Calculations on CoH(PF3)2* dissociation to Co(PF3)2* + H* at the (0001) surface of cobalt with r2SCAN+rVV10//rev-vdW-DF2 (remark: the same calculation in rev-vdW-DF2 missed its lab check) yield an activation barrier from the adsorbed reactant of 0.34 eV.

Calculations on the CH3C(CH)C(CH2)CH3* → CH3C(C)C(CH2)CH3* + H* step on ruthenium/silicon-terminated CsCl-type RuSi(110) with r2SCAN+rVV10//rev-vdW-DF2 (remark: the same calculation in rev-vdW-DF2 missed its lab check) yield an activation barrier from the adsorbed reactant of 0.59 eV.

Calculations on Al(C2H5)I(ads) → Al(C2H5)(ads) + I(ads) on Al-terminated γ-TiAl(110) with RPBE//rev-vdW-DF2 yield an activation barrier from the adsorbed reactant of 0.04 eV.

Calculations on loss of one H atom from adsorbed CH3CH2CH to the surface, forming CH3CH2C* and H*, on Al-terminated Al3Ta(110) with r2SCAN+rVV10//rev-vdW-DF2 (remark: the same calculation in rev-vdW-DF2 missed its lab check) yield an activation barrier from the adsorbed reactant of 0.87 eV.

Calculations on C2H5* dissociation to CH3CH* and H* on the Mo/N termination of β-Mo2N(001) with optB88-vdW//rev-vdW-DF2 (remark: the same calculation in rev-vdW-DF2 missed its lab check) yield an activation barrier from the adsorbed reactant of 0.68 eV.

Calculations on loss of one H atom from adsorbed CH3CC to the surface, forming CH2CC* and H*, on Si-terminated NiSi2(111) with optB88-vdW//rev-vdW-DF2 (remark: the same calculation in rev-vdW-DF2 missed its lab check) yield an activation barrier from the adsorbed reactant of 1.23 eV.

With RPBE//rev-vdW-DF2, we obtain for the reaction CH3OH* → CH2OH* + H* on Rh(111) precovered with 7.0 Cl per nm² (1.01 nm² cell) (remark: the reactant is unbound in this method, so this means little) an activation barrier from the adsorbed reactant of 1.16 eV.

With RPBE//rev-vdW-DF2, we obtain for the reaction Mo(Cp)* → Mo(cyclo[CCHCHCHCH])* + H* on Si-terminated hexagonal MoSi2(10-11) an activation barrier from the adsorbed reactant of 1.81 eV.

Calculations on CH3C(C)CHCCH3* dissociation to CH3C(C)CHCCH2* + H* at the (0001) surface of ruthenium with optB88-vdW//rev-vdW-DF2 (remark: the same calculation in rev-vdW-DF2 missed its lab check) yield an activation barrier from the adsorbed reactant of 0.42 eV.

With r2SCAN+rVV10//rev-vdW-DF2, we obtain for the decomposition of adsorbed C5H5 to adsorbed cyclo[CCHCHCHCH] and adsorbed H over Ni/Si-terminated NiSi(111) (remark: the same calculation in rev-vdW-DF2 missed its lab check) an activation barrier from the adsorbed reactant of 1.68 eV.

With rev-vdW-DF2, we obtain for loss of one H atom from adsorbed SiH2I to the surface, forming SiHI* and H*, on Si-terminated Mo3Si(110) (remark: this method missed its lab check) an activation barrier from the adsorbed reactant of 0.25 eV.

With rev-vdW-DF2, we obtain for the reaction Al(C2H5)* → Al* + C2H5* on Al/Sc-terminated Al3Sc(111) precovered with 13.8 Al per nm² (lateral cell area: 1.16 nm²) (remark: this method missed its lab check on clean surfaces' barriers; the saddle has no imaginary mode on a rigid slab) an activation barrier from the adsorbed reactant of 0.78 eV, a reverse activation barrier from the separately adsorbed products of 0.45 eV and an energy of the transition state less that on the clean surface, both relative to the gas of -0.11 eV.

With r2SCAN+rVV10//rev-vdW-DF2, we obtain for the reaction Ta(HBr)NBr* → TaNBr* + HBr* on N-terminated ε-TaN(10-11) (remark: the same calculation in rev-vdW-DF2 missed its lab check) an activation barrier from the adsorbed reactant of 0.27 eV.

Calculations on SiCl3N(CH3)2* dissociation into N(CH3)2* + SiCl3* on the silicon-terminated (210) surface of TiSi (b < c < a setting) with r2SCAN+rVV10//rev-vdW-DF2 (remark: the same calculation in rev-vdW-DF2 missed its lab check; only an estimate, as no saddle converged) yield an activation barrier from the adsorbed reactant of 1.03 eV and an energy of the transition state relative to the gas-phase reactant of 0.13 eV.

Calculations on CH3CH(CH3)OH* dissociation to CH3CH(CH2)OH* + H* at the (111) surface of nickel with r2SCAN+rVV10//rev-vdW-DF2 (remark: the same calculation in rev-vdW-DF2 missed its lab check) yield an activation barrier from the adsorbed reactant of 0.83 eV and an energy of the transition state relative to the gas-phase reactant of -0.08 eV.

Calculations on the surface reaction SiH2CH2CHCH2_ads → CH2CHCH2_ads + SiH2_ads on CoSi2(111), Si termination with r2SCAN+rVV10//rev-vdW-DF2 (remark: the same calculation in rev-vdW-DF2 missed its lab check) yield an activation barrier from the adsorbed reactant of 0.55 eV.

Calculations on BH2Br* dissociation to BHBr* + H* at the (110) surface of tungsten with r2SCAN+rVV10//rev-vdW-DF2 (remark: the same calculation in rev-vdW-DF2 missed its lab check) yield an activation barrier from the adsorbed reactant of 0.46 eV and an energy of the transition state relative to the gas-phase reactant of -2.96 eV.

Calculations on the reaction Al(Me-amd)(C2H5)2* → Al(Me-amd)(C2H5)* + C2H5* on Al/Rh-terminated RhAl(110) (Me-amd: N,N'-dimethylacetamidinate) with optB88-vdW//rev-vdW-DF2 (remark: the same calculation in rev-vdW-DF2 missed its lab check) yield an activation barrier from the adsorbed reactant of 0.16 eV and an energy of the transition state relative to the gas-phase reactant of -1.67 eV.

Calculations on the reaction Zr(N(CH3)2)* → Zr(CH3NCH2)* + H* on Si-terminated ZrSi2(021) (axes c < a < b) with rev-vdW-DF2 (remark: this method missed its lab check; the barrier may be too low, as DFT didn't follow the whole path) yield an activation barrier from the adsorbed reactant of 0.93 eV.

Calculations on the surface reaction SiH(CH3)2_ads → SiHCH3_ads + CH3_ads over Mo(110) with rev-vdW-DF2 (remark: this method missed its lab check) yield an activation barrier from the adsorbed reactant of 0.45 eV.

With rev-vdW-DF2, we obtain for the reaction AlHF2* → AlHF* + F* on Al-terminated Al3Ti(110) (remark: this method missed its lab check) an activation barrier from the adsorbed reactant of 0.62 eV and an energy of the transition state relative to the gas-phase reactant of -1.24 eV.

With RPBE//rev-vdW-DF2, we obtain for CH2OH* → CH2* + OH* on Al/Ir-terminated IrAl(110) an activation barrier from the adsorbed reactant of 0.50 eV.

With r2SCAN+rVV10//rev-vdW-DF2, we obtain for Al(CH2CHCH2)(CH3)2* → Al(CH2CHCH2)(CH3)* + CH3* on Al/Ni-terminated NiAl(110) (remark: the same calculation in rev-vdW-DF2 missed its lab check) an activation barrier from the adsorbed reactant of 0.40 eV and an energy of the transition state relative to the gas-phase reactant of -1.22 eV.

Calculations on dissociation of adsorbed N2 into 2 adsorbed N atoms on Ir(211) at a F precoverage of 11.0 nm⁻² (lateral cell area: 1.09 nm²) with optB88-vdW//rev-vdW-DF2 (remark: the same calculation in rev-vdW-DF2 missed its lab check on clean surfaces' barriers; the layer rearranges into a higher form than its reference, and a lower one may exist; the barrier may be too high, as the path starts above the reactants' lowest state) yield an activation barrier from the adsorbed reactant of 2.30 eV and a reverse activation barrier from the separately adsorbed products of 0.45 eV.